Calculated properties

We ran r2SCAN on Bi$_2$Si$_3$O$_9$ in P6$_3$/m, No. 176 and found that its bulk modulus is 58 GPa.
When Sc$_2$HfNi$_4$Si$_4$ in Immm, No. 71 is calculated with r2SCAN, the bulk modulus is 163 GPa.
When La3NiSiS7 in P1 is calculated with r2SCAN, the bulk modulus is 66 GPa.
We ran r2SCAN on tantalum nitride in I4$_1$md, No. 109 and found that its bulk modulus is 359 GPa. Experimentally, TaN (phase not stated) has a bulk modulus of 288 GPa.